Calculated properties

Q: What does BEEF-vdW give for Br substituting for Se (site 4 of 4) in AlSe (P63mc) (1 in 24)?
A: The total spin moment m_s of the cell is 0.969 Bohr magnetons and the largest atomic spin magnetic moment is 0.030 Bohr magnetons.

Task: estimate the DFT-LDA result for P substituting for Ge in SrMgGe (Pnma) (1 in 8) (remark: doubtful).
Answer: total spin moment m_s of the cell 0.003 Bohr magnetons and largest atomic spin magnetic moment 0.000 Bohr magnetons

Q: What does DFT (r2SCAN) give for Ru substituting for Co in Mn2CoAl (F-43m) (1 in 8)?
A: The total spin moment m_s of the cell is 63 Bohr magnetons and the largest atomic spin magnetic moment is 3.681 Bohr magnetons.

Q: What does SCAN+rVV10 give for an arsenic substitutional on oxygen (site 8 of 8) in SiO2 (C2/m) (1 in 24)?
A: The total spin moment m_s of the cell is 1 Bohr magnetons and the largest atomic spin magnetic moment is 0.402 Bohr magnetons.

Task: estimate the DFT (r2SCAN) result for a silver substitutional on magnesium in MgZn2Se2Te (Imm2) (1 in 5).
Answer: total spin moment m_s of the cell 1 Bohr magnetons and largest atomic spin magnetic moment 0.202 Bohr magnetons

Task: estimate the mBJ result for a niobium substitutional on silicon in wadsleyite (Mg2SiO4) (1 in 4).
Answer: total spin moment m_s of the cell 1 Bohr magnetons and largest atomic spin magnetic moment 0.889 Bohr magnetons

Q: What does DFT-LDA give for a germanium substitutional on oxygen (4-fold site) in Ca2Ga2O5 (Ima2) (1 in 20)?
A: The total spin moment m_s of the cell is 2 Bohr magnetons and the largest atomic spin magnetic moment is 0.991 Bohr magnetons.

Q: What does r2SCAN+D3(BJ) give for a cerium substitutional on tungsten in 2H-WSe2 (1 in 8) (remark: doubtful: the moment doesn't fit the electron count, so bands are partly filled on this k-mesh)?
A: The total spin moment m_s of the cell is 1.858 Bohr magnetons and the largest atomic spin magnetic moment is 0.313 Bohr magnetons.

Q: What does DFT (PBEsol) give for a neutral vacant oxygen site (site 1 of 4) in Fe2P2O7 (P21/c) (44-atom cell)?
A: The total spin moment m_s of the cell is 32 Bohr magnetons and the largest atomic spin magnetic moment is 3.522 Bohr magnetons.

Q: What does r2SCAN+rVV10 give for a palladium substitutional on cobalt (site 2 of 2) in RhCo2Ni3Al6 (Amm2) (1 in 4) (remark: doubtful)?
A: The total spin moment m_s of the cell is 3.8 Bohr magnetons.

Q: What does DFT (PBEsol) give for a bismuth substitutional on cobalt in wurtz-kesterite Li2CoSnS4 (1 in 4)?
A: The total spin moment m_s of the cell is 8 Bohr magnetons and the largest atomic spin magnetic moment is 2.051 Bohr magnetons.

Task: estimate the r2SCAN+D3(BJ) result for a vanadium substitutional on zirconium (next to 6 S) in Zr3S4Se2 (P-3m1) (8.33% V) (remark: doubtful: the moment doesn't fit the electron count, so bands are partly filled on this k-mesh).
Answer: total spin moment m_s of the cell 1.101 Bohr magnetons and largest atomic spin magnetic moment 1.276 Bohr magnetons

Task: estimate the DFT (r2SCAN) result for a silver substitutional on aluminum (4-fold site) in brownmillerite Ca2Al2O5 (1 in 8) (remark: doubtful).
Answer: total spin moment m_s of the cell 0.134 Bohr magnetons and largest atomic spin magnetic moment 0.023 Bohr magnetons

Q: What does LDA+U give for Mg5CrSi6O18 (Ima2) (far pair)?
A: The total spin moment m_s of the cell is 8 Bohr magnetons and the largest atomic spin magnetic moment is 3.681 Bohr magnetons.

Task: estimate the N12 result for W substituting for Sn in Ca2SnO4 (Pbam) (1 in 4).
Answer: total spin moment m_s of the cell 0.001 Bohr magnetons and largest atomic spin magnetic moment 0.000 Bohr magnetons

Task: estimate the vdW-DF2 result for a molybdenum substitutional on titanium in 1T-TiS2 (1 in 9).
Answer: total spin moment m_s of the cell 2.002 Bohr magnetons and largest atomic spin magnetic moment 1.248 Bohr magnetons

Q: What does DFT (r2SCAN) give for a hydrogen substitutional on oxygen (site 3 of 7) in Al2Ti2GeO9 (C2/m) (1 in 18) (remark: doubtful)?
A: The total spin moment m_s of the cell is 0.500 Bohr magnetons and the largest atomic spin magnetic moment is 0.146 Bohr magnetons.

Task: estimate the r2SCAN+rVV10 result for a gold substitutional on germanium in scheelite HfGeO4 (1 in 4).
Answer: total spin moment m_s of the cell 1 Bohr magnetons and largest atomic spin magnetic moment 0.381 Bohr magnetons

Q: What does SOGGA give for a vanadium substitutional on tantalum in M'-type GdTaO4 (1 in 4)?
A: The total spin moment m_s of the cell is 28 Bohr magnetons and the largest atomic spin magnetic moment is 6.785 Bohr magnetons.

Q: What does DFT (PBEsol) give for a hydrogen substitutional on oxygen (6-fold site) in A-type Y2O3 (P-3m1) (5.56% H) (remark: doubtful: the cell isn't fully relaxed)?
A: The total spin moment m_s of the cell is 0.539 Bohr magnetons and the largest atomic spin magnetic moment is 0.036 Bohr magnetons.

Q: What does optB86b-vdW give for a bismuth substitutional on tungsten in WMo3Se7Te (P3m1) (1 in 4) (remark: doubtful)?
A: The total spin moment m_s of the cell is 0.420 Bohr magnetons and the largest atomic spin magnetic moment is 0.089 Bohr magnetons.

Q: What does DFT (r2SCAN) give for a chromium substitutional on germanium (6-fold site) in CaGe2O5 (Pbam) (1 in 8)?
A: The total spin moment m_s of the cell is 2 Bohr magnetons and the largest atomic spin magnetic moment is 1.784 Bohr magnetons.

Task: estimate the hybrid DFT (HSE06) result for a neutral B vacancy in Ta2Fe6B (Fm-3m) (36-atom cell) (remark: doubtful).
Answer: total spin moment m_s of the cell 39.03 Bohr magnetons

Q: What does AM05 give for an indium substitutional on nickel in FePt2Ni (P4/mmm) (1 in 8) (remark: doubtful)?
A: The total spin moment m_s of the cell is 36.66 Bohr magnetons.

Q: What does DFT (r2SCAN) give for Fe substituting for Sn in SnPtS2Se2 (C2) (1 in 4)?
A: The total spin moment m_s of the cell is 4 Bohr magnetons and the largest atomic spin magnetic moment is 3.334 Bohr magnetons.

Q: What does DFT (r2SCAN) give for a neutral vacant tin site in CaSnN2 (R-3m) (28-atom cell)?
A: The total spin moment m_s of the cell is 4 Bohr magnetons and the largest atomic spin magnetic moment is 0.432 Bohr magnetons.

Q: What does revTPSS give for Na substituting for Ba in Ba2GeO4 (I4/mmm) (1 in 10)?
A: The total spin moment m_s of the cell is 0.979 Bohr magnetons and the largest atomic spin magnetic moment is 0.051 Bohr magnetons.

Task: estimate the DFT (PBEsol) result for a neutral vacant yttrium site in LaYO3 (P-6m2) (30-atom cell).
Answer: total spin moment m_s of the cell 2.997 Bohr magnetons and largest atomic spin magnetic moment 0.222 Bohr magnetons

Task: estimate the DFT (r2SCAN) result for a manganese substitutional on magnesium in α-Mg2C3 (1 in 16).
Answer: total spin moment m_s of the cell 5 Bohr magnetons and largest atomic spin magnetic moment 4.037 Bohr magnetons

Task: estimate the hybrid DFT (HSE06) result for a neutral vacant germanium site (site 1 of 2) in Ge2Si5 (I-4m2) (70-atom cell).
Answer: total spin moment m_s of the cell 0.000 Bohr magnetons and largest atomic spin magnetic moment 0.000 Bohr magnetons

Task: estimate the DFT-LDA result for a scandium substitutional on magnesium in MgVI4 (R-3m) (1 in 4).
Answer: total spin moment m_s of the cell 13 Bohr magnetons and largest atomic spin magnetic moment 2.571 Bohr magnetons

Q: What does TM give for a titanium substitutional on yttrium in YScO4 (Cm) (25% Ti)?
A: The total spin moment m_s of the cell is 0.998 Bohr magnetons and the largest atomic spin magnetic moment is 0.202 Bohr magnetons.